NbFe4Ru in F-43m / DFT-r2SCAN / Im ε_inter at ħω = 0.5 eV: 60 / Im ε_inter at ħω = 0.75 eV: 57 / Im ε_inter at ħω = 1 eV: 41 / Im ε_inter at ħω = 1.25 eV: 35 / Im ε_inter at ħω = 1.5 eV: 39 / Im ε_inter at ħω = 2 eV: 34
La2Rh5Zn2Bi in P4/mbm / DFT-r2SCAN / Im ε_inter at ħω = 3 eV: 15 / Im ε_inter at ħω = 5 eV: 9.9
Zr2Pd4Zn3 in C2/m / DFT-r2SCAN / Im ε_inter at ħω = 0.5 eV: 52 / Im ε_inter at ħω = 0.75 eV: 42 / Im ε_inter at ħω = 1 eV: 36 / Im ε_inter at ħω = 1.25 eV: 33 / Im ε_inter at ħω = 1.5 eV: 31 / Im ε_inter at ħω = 2 eV: 18
Fe2Si in P4/mmm / DFT-r2SCAN / Im ε_inter at ħω = 0.5 eV: 28 / Im ε_inter at ħω = 0.75 eV: 34 / Im ε_inter at ħω = 1 eV: 30 / Im ε_inter at ħω = 1.25 eV: 23 / Im ε_inter at ħω = 1.5 eV: 25 / Im ε_inter at ħω = 2 eV: 23